rock salt strontia, (100) slab
functional: HSE06, as a correction to r2SCAN+rVV10
HSE06 E_vac − E_VBM at the most stable surface: 4.54 eV
electron affinity χ calculated with HSE06: -0.25 eV
measured: SrO (Fm-3m): electron affinity = 1 eV